monoclinic HfO2 (P21/c), interstitial H next to interstitial N, net spin 0 μB at charge 0 and 1 μB at charge -1 | r2SCAN meta-GGA (remark: one charge is never the lowest (negative U)) | ΔQ (0/-1): 3.96 amu^½ Å | maximum atomic displacement between charge states 0 and -1: 0.41 Å
β-silicon nitride, Mn-on-Si substitution (Mn$_{\mathrm{Si}}$), total magnetic moment 3 μB for q = 0 and 4 μB for q = -1 | r2SCAN meta-GGA | ΔQ (0/-1): 1.16 amu^½ Å | maximum atomic displacement between charge states 0 and -1: 0.12 Å
quartz (silicon dioxide) (#154), Si monovacancy (V$_{\mathrm{Si}}$), total magnetization (μB): 0 for q = 0, 1 for q = -1, metastable minimum for q = 0 | HSE06 hybrid DFT (remark: may be a broken-symmetry spin state; one charge is never the lowest (negative U)) | ΔQ (0/-1): 7.51 amu^½ Å | maximum atomic displacement between charge states 0 and -1: 0.60 Å
hexagonal gallium(III) nitride, Sn–vacancy defect pair (Sn$_{\mathrm{Ga}}$–V$_{\mathrm{Ga}}$), total magnetic moment 2 μB for q = 0 and 1 μB for q = -1 | HSE06 hybrid DFT | ΔQ (0/-1): 1.72 amu^½ Å | maximum atomic displacement between charge states 0 and -1: 0.11 Å
4H-SiC (P63mc), F on C's site, on the quasi-cubic site of C, net spin 1 μB at charge 0 and 0 μB at charge -1, in a metastable form at charge -1 | r2SCAN meta-GGA (remark: one charge would lose its carrier to a band) | ΔQ (0/-1): 1.18 amu^½ Å | maximum atomic displacement between charge states 0 and -1: 0.17 Å